DFT results

Formula & Space group & Method & Remark & Mixing enthalpy with respect to I-4 In5P4Sb and I-4 Al5P4Sb [meV atom⁻¹] \\
\hline
Al4InP4Sb & I-4, #82 & SCAN & doubtful: it includes the strain energy of another functional's geometry & 4.448 \\